r²SCAN run on Cs2CrO4 (space group Cmc21), (001) surface, no spin (remark: may be polar) finished: specific surface energy = 0.4 J m-2
r²SCAN+rVV10 run on ordered InSb0.5As0.5 (space group P212121), (101) facet finished: specific surface energy = 0.5 J m-2